| compound | symmetry | functional | remark | result |
|---|---|---|---|---|
| ScAl(BO3)2 | P312, No. 149 | r2SCAN | - | calculated bandgap 5.0 eV |
| KNdSiS4 | P21, No. 4 | r2SCAN+rVV10 | 4f levels left out | calculated minimum vertical gap between the valence and conduction bands 3.04 eV |